Simulation summary

HSE06 predicts that YMn4Am3O12 (Pm) has a sizes of the largest moments within atomic spheres (Am) of 5.41 μB and a sizes of the largest moments within atomic spheres (Mn) of 3.31 μB. r2SCAN gives MgTaPd4 (C2/m) an electrons per atom (filled shells, Ta 5d) of 3.8, a band centre from the Fermi level (filled shells, Ta 5d) of -2.81 eV, an electrons per atom (filled shells, Pd 4d) of 9.4 and a band centre from the Fermi level (filled shells, Pd 4d) of -3.10 eV.